{"compound": "Ag2Cr3Se4S2Te", "space_group": "P3", "method": "DFT (PBEsol)", "remark": "doubtful: the cell and its end members may not have kept one structure", "mixing energy relative to Ag2Cr3S6Te and Ag2Cr3Se6Te in the P-62m structure [meV per atom]": -1.760}